r²SCAN+U run on (110) Ni9Co2O12 surface [C2/m] finished: surface formation energy = 1.83 J/m^2
r²SCAN run on (001) Ti2MnCu2Cd2 surface [I4/mmm] finished: surface formation energy = 0.84 J/m^2
r²SCAN+rVV10 run on (010) CsCd2F5·2H2O surface [Immm] finished: surface formation energy = 0.41 J/m^2
r²SCAN run on (001) VReSi4 surface [C2/m] finished: surface formation energy = 2.13 J/m^2
r²SCAN+rVV10 run on (100) RbAuSe surface [Cmcm] finished: surface formation energy = 0.28 J/m^2
r²SCAN run on (10-12) Na3Ge5TaO14 surface [P321] finished: surface formation energy = 1.03 J/m^2
r²SCAN run on (001) CoSb2 surface [P2_12_12], without spin polarization finished: surface formation energy = 1.16 J/m^2
r²SCAN+rVV10 run on (0001) MoPo2 surface [P6_3/mmc] finished: surface formation energy = 0.20 J/m^2
r²SCAN run on SrBi6O4(PO4)4 [P-1], (-211) surface (remark: perhaps lowered by a distortion) finished: surface formation energy = 0.61 J/m^2
r²SCAN run on (310) HfZr2O6 surface [P2_1/c] finished: surface formation energy = 1.50 J/m^2
r²SCAN+rVV10 run on (112) LiSr3AlAs2Se2 surface [P2/m] finished: surface formation energy = 0.53 J/m^2
r²SCAN+rVV10 run on Ga5O6N [P63mc], (10-10) surface finished: surface formation energy = 1.17 J/m^2
r²SCAN run on TiFe4Co4 [I4/mmm], (211) surface finished: surface formation energy = 2.69 J/m^2
r²SCAN+rVV10 run on CsLa2SbTe2 [P-3m1], (0001) surface (remark: may be polar) finished: surface formation energy = 0.76 J/m^2
r²SCAN run on (100) KBa15Sr7GdAs16 surface [P1] finished: surface formation energy = 0.41 J/m^2
r²SCAN run on (100) Fe5SiN6 surface [C2] finished: surface formation energy = 1.81 J/m^2